First-principles data

Calculations on tetragonal NbSe4(100) in P4/mcc (5.9 Å film) with r2SCAN meta-GGA (remark: doubtful) yield a N(E) within ~0.2 eV of EF of 0.304 states/eV per atom.